Computed values

DD-PBE0 run on As substituting for Si at the Σ5 (210)[001] symmetric tilt grain boundary in diamond-cubic Si, defect charge 0, 1 atom per 0.99 nm² of GB plane (remark: not checked against measurements; a carrier is delocalized, so it depends on the cell's size; its electronic state is unsure) finished: segregation energy from a substitutional site in bulk Si (negative if bound) (most stable site) = -0.10 eV